* (0001) In6Sn7 surface (No. 166), thickness t = 10.1 Å: TASK density of states within about 0.2 eV of the Fermi level 0.459 states/eV per atom
* Y2Pd2Au (No. 127): LDA (remark: doubtful) density of states within about 0.2 eV of the Fermi level 0.549 states/eV per atom
* CrP4, (001) film, about 11 Å thick, with Sb for the outermost P: GGA-PBEsol density of states within about 0.2 eV of the Fermi level 0.498 states/eV per atom
* CoNi2, (0001) film, slab thickness ca. 12 Å, Miller indices {111} referred to the underlying cubic lattice: r²SCAN density of states within about 0.2 eV of the Fermi level 0.963 states/eV per atom, spin polarisation near the Fermi level -70.12 %, largest spin moment on one atom 1.926 μB
* (001) Mn2Pt6Ni surface (No. 69), thickness t = 11.6 Å: HSE (remark: not the ground state) density of states within about 0.2 eV of the Fermi level 0.334 states/eV per atom, spin polarisation near the Fermi level -5.18 %, largest spin moment on one atom 4.396 μB
* ZrNbAlC (No. 187): r2SCAN+rVV10 density of states within about 0.2 eV of the Fermi level 0.368 states/eV per atom
* Mg2Sc2Zr, (001) film, ca. 11 Å thick, in the ordered crystal's own setting: HSE density of states within about 0.2 eV of the Fermi level 0.641 states/eV per atom
* Sr2BiF2, (101) film, roughly 8 angstroms thick, using the ordered phase's crystallographic axes, outermost fluorine atoms replaced by chlorine: GGA-PBEsol density of states within about 0.2 eV of the Fermi level 0.310 states/eV per atom
* Ti4C2AsP (P-6m2), (11-20) surface, 7.8 Å film: HSE density of states within about 0.2 eV of the Fermi level 0.283 states/eV per atom
* (110) CaPdBi surface (No. 216), thickness t = 11.8 Å: GGA-PBEsol density of states within about 0.2 eV of the Fermi level 0.606 states/eV per atom
* CaPd2InGa, (100) film, roughly 9 angstroms thick, using the ordered phase's crystallographic axes, outermost gallium atoms replaced by tin: HSE density of states within about 0.2 eV of the Fermi level 0.468 states/eV per atom
* (001) V2Pd5 surface (No. 15), thickness t = 10.5 Å: r²SCAN density of states within about 0.2 eV of the Fermi level 0.788 states/eV per atom, spin polarisation near the Fermi level 36.71 %, largest spin moment on one atom 2.071 μB
* SrAuSn2 (Cmcm), (001) surface, 9.3 Å film: GGA-PBEsol density of states within about 0.2 eV of the Fermi level 0.457 states/eV per atom
* (010) Ti2Mo2CN surface (No. 44), thickness t = 4.2 Å: LDA density of states within about 0.2 eV of the Fermi level 0.754 states/eV per atom
* Ti3Te, (111) film, about 7 Å thick, with Zr for the outermost Ti: WC density of states within about 0.2 eV of the Fermi level 1.050 states/eV per atom
* (110) ZrCuGa surface (No. 216), thickness t = 12.5 Å: LDA density of states within about 0.2 eV of the Fermi level 0.479 states/eV per atom
* (100) Ba2Cu4Zn5 surface (No. 12), thickness t = 5.1 Å: GGA-PBEsol density of states within about 0.2 eV of the Fermi level 0.578 states/eV per atom
* (0001) Ag3Zn3In surface (No. 176), thickness t = 9.3 Å: HSE (remark: doubtful) density of states within about 0.2 eV of the Fermi level 0.321 states/eV per atom
* MoCu (No. 123): SCAN+rVV10 density of states within about 0.2 eV of the Fermi level 0.682 states/eV per atom, mean Fermi velocity 5.793 10⁵ m/s
* Ni5Al, (010) film, slab thickness ca. 11 Å, Miller indices {110} referred to the underlying cubic lattice: HSE density of states within about 0.2 eV of the Fermi level 0.265 states/eV per atom, spin polarisation near the Fermi level -31.64 %, largest spin moment on one atom 0.832 μB
* Nb2VC2, (001) film, roughly 11 angstroms thick, using the ordered phase's crystallographic axes, outermost vanadium atoms replaced by tantalum: HSE density of states within about 0.2 eV of the Fermi level 0.404 states/eV per atom
* V3W (Fm-3m): r²SCAN density of states within about 0.2 eV of the Fermi level 1.351 states/eV per atom, mean Fermi velocity 4.399 10⁵ m/s
* (010) Ru4Ni surface (No. 71), thickness t = 5.5 Å: optB86b-vdW density of states within about 0.2 eV of the Fermi level 1.679 states/eV per atom
* (111) WMo surface (No. 227), thickness t = 10.9 Å: HSE density of states within about 0.2 eV of the Fermi level 0.335 states/eV per atom
* (001) ScTi5Co6 surface (No. 71), thickness t = 6.3 Å: r²SCAN (remark: doubtful) density of states within about 0.2 eV of the Fermi level 0.819 states/eV per atom, spin polarisation near the Fermi level -8.35 %, largest spin moment on one atom 1.367 μB
* CaIrGaSn (Cmc21), (010) surface, 10.5 Å film: GGA-PBEsol (remark: doubtful) density of states within about 0.2 eV of the Fermi level 0.522 states/eV per atom
* (100) SrZnIn2Sn surface (No. 107), thickness t = 4.7 Å: GGA-PBEsol (remark: doubtful) density of states within about 0.2 eV of the Fermi level 0.650 states/eV per atom
* (001) Ta8Au surface (No. 139), thickness t = 3.4 Å: HSE density of states within about 0.2 eV of the Fermi level 0.829 states/eV per atom
* Ta2Mo3 (P4/mmm), (110) surface, 6.7 Å film: LDA density of states within about 0.2 eV of the Fermi level 1.086 states/eV per atom
* W (No. 223): LDA (remark: doubtful) density of states within about 0.2 eV of the Fermi level 0.312 states/eV per atom
* (11-20) PtNi2Si4 surface (No. 166), thickness t = 5.5 Å: HSE (remark: doubtful) density of states within about 0.2 eV of the Fermi level 0.182 states/eV per atom
* (010) CoAl2Si2 surface (No. 12), thickness t = 3.7 Å: GGA-PBEsol density of states within about 0.2 eV of the Fermi level 0.655 states/eV per atom